Computed values

Crystal & Space group & Functional & Remark & B/G & Longitudinal sound velocity v$_L$ [km/s] & S-wave velocity V$_S$ [km/s] & Debye sound velocity v$_D$ [km/s] & Θ$_D$ [K] & Theoretical minimum κ$_L$ [W m⁻¹ K⁻¹] \\
\hline
CdPo & F$\bar{4}$3m & r²SCAN+rVV10 & - & 3.44 & 2.71 & 1.24 & 1.40 & 124 & 0.26 \\
rhombohedral SrUO$_4$ & - & DFT (r2SCAN) & - & 2.65 & 5.30 & 2.65 & 2.98 & 370 & 1.0 \\
VCr$_2$B$_4$ & Immm & DFT (r2SCAN) & metallic, and in good metals electrons carry most of the heat & 1.01 & 9.51 & 6.21 & 6.81 & 1007 & 3.0 \\
La$_2$OS$_2$ & Pnma & DFT (r2SCAN) & - & 2.19 & 4.49 & 2.39 & 2.67 & 278 & 0.63 \\
Ba$_2$Zn$_3$InGa$_4$ & P$\bar{4}$m2 & DFT (r2SCAN) & metallic, and in good metals electrons carry most of the heat & 1.51 & 3.94 & 2.34 & 2.59 & 272 & 0.60 \\
BaCa$_8$ & I4/mmm & DFT (r2SCAN) & metallic, and in good metals electrons carry most of the heat & 1.90 & 3.82 & 2.12 & 2.36 & 197 & 0.35 \\
Mg$_2$Ag$_3$Zn$_4$ & C2/m & DFT (r2SCAN) & metallic, and in good metals electrons carry most of the heat & 3.77 & 3.91 & 1.73 & 1.95 & 230 & 0.64 \\
Ba2H3I & P-3m1 & DFT (r2SCAN) & - & 1.74 & 3.32 & 1.89 & 2.10 & 218 & 0.48 \\